DFT results

Task: estimate the RPBE on r2SCAN geometries result for dissolved Be in Mo3Si (space group Pm-3n) (rich limits set by the pure elements or spontaneous vacancies, ignoring other compounds) (remark: not checked against measurements).
Answer: equilibrium Ea for interstitial diffusion from the ground-state site, Mo-rich 4.72 eV and equilibrium Ea for interstitial diffusion from the ground-state site, Si-rich 3.49 eV

Q: What does optB86b-vdW on r2SCAN geometries give for Sb in solid solution in WSi2 (tungsten silicide) (space group I4/mmm) (rich limits from the elemental reference phases or the onset of spontaneous vacancy formation, neglecting secondary compound phases) (remark: not checked against measurements; may not be converged with the cell's size; this route is in doubt)?
A: The equilibrium Ea for interstitial diffusion from the ground-state site, W-rich is 9.11 eV and the equilibrium Ea for interstitial diffusion from the ground-state site, Si-rich is 8.65 eV.